Computed values

According to RPBE on rescaled rev-vdW-DF2 geometries, atomic P on the Si-terminated C49-TiSi2(021) surface (axes a < c < b, 1.2 P atoms/nm², most stable site) (remark: the same calculation in rev-vdW-DF2 missed its lab check on pure metals; the real surface would probably be partly covered by its own adatoms) has a binding energy of P to the surface with respect to gaseous PH3 minus 3/2 H2 (negative when exothermic) of -0.92 eV.

According to RPBE-D3(0) on r2SCAN+rVV10 geometries, one H2 molecule on free-standing monolayer h-BN with a 13-atom hole (the three rings about one B) whose 9 rim atoms each carry one H (remark: r2SCAN+rVV10 missed its lab check on the few such cases measured) has an adsorption energy E_ads in the physisorbed state (negative when bound) of -0.105 eV.

According to RPBE on rescaled rev-vdW-DF2 geometries, atomic F on the Ru(10-10) surface (1.4 F atoms/nm², most stable site) (remark: the same calculation in rev-vdW-DF2 missed its lab check on pure metals) has an adsorption energy of F referenced to gaseous HF minus ½ H2, negative if exothermic of -0.40 eV.